Computed values

According to r²SCAN, MgAl2HfO6 [P4/mmm] (remark: doubtful) has a hole mass (harmonic mean over directions) of 0.921 m_e. According to PBE, In2AlSb3 [I-4m2] (remark: doubtful) has an elastic constant C44 of 27.09 GPa, a Poisson's ratio (Hill average) of 0.277, a Vickers hardness (empirical estimate) of 3.116 GPa, a longitudinal speed of sound in a polycrystal of 3.650 km/s, a transverse speed of sound in a polycrystal of 2.027 km/s and an elastic Debye temperature of 206.9 K. At the CHGNet 0.3.0 (machine-learned potential) level, a sheet of WSeTe (-1% biaxial strain in its plane) shows an energy relative to the unstrained cell of 2.366 meV/atom and a mean in-plane stress, positive in tension of -1.023 N/m. According to PBE+D3(BJ), HfSn3Se8 [P-4m2] (at 8 GPa) (remark: doubtful: the average over energy may be far from the value at the Fermi level itself, and can even change the other way) has a density of states within about 0.4 eV of the Fermi level of 0.223 states/eV per atom. At the PET-MAD-S 1.6 (machine-learned potential) level, Rb4PCl [P-6m2] shows an elastic constant C44 of 7.81 GPa and a Poisson's ratio (Hill average) of 0.353. Experiment gives ZnSe (F-43m) a shear modulus of 29.1 GPa and a Young's modulus of 67 GPa (polycrystal, standard CVD). According to PET-OMat-S (machine-learned potential), wurtzite zinc monoselenide [P63mc] has a shear modulus (Hill average) of 26.75 GPa, a Young's modulus (Hill average) of 69.19 GPa, an elastic constant C11 of 93.90 GPa, an elastic constant C12 of 42.39 GPa, an elastic constant C13 of 30.16 GPa and an elastic constant C33 of 108.9 GPa. At the LDA level, MgCdZn2O4 [Pmm2] (-2% biaxial strain in the (100) plane) shows a lattice constant a of 3.335 Å, a lattice constant b of 6.464 Å, a lattice constant c of 4.507 Å, a density of 5.666 g/cm³, a mean distance to the nearest neighbour of 1.962 Å and a shortest distance from O to its first shell of neighbours of 1.931 Å. At the GFN1-xTB (tight binding) level, TiMoS4 [P-6m2] (remark: doubtful: it relaxed to a cell whose proportions differ from the given one's by over 8%) shows a lowest optical phonon at the zone centre (negative if imaginary) of 17.55 cm⁻¹.